First-principles data

1. AcSnSbO6 (space group P-31c), 119Sn Mössbauer spectrum: r2SCAN meta-GGA isomer shift at Sn nuclei (CaSnO3 or SnO2 standard) 0.14 mm/s, Mössbauer quadrupole splitting of tin -0.35 mm/s, main component Vzz of the EFG tensor at Sn 4.19 ×10²¹ V/m², electric field gradient asymmetry η at the tin nucleus 0.00
2. strontium magnesium tin germanide SrMg2SnGe (space group I4mm), 119Sn Mössbauer effect: r2SCAN meta-GGA isomer shift at Sn nuclei (CaSnO3 or SnO2 standard) 1.87 mm/s, Mössbauer quadrupole splitting of tin -1.43 mm/s, main component Vzz of the EFG tensor at Sn 17.2 ×10²¹ V/m², electric field gradient asymmetry η at the tin nucleus 0.00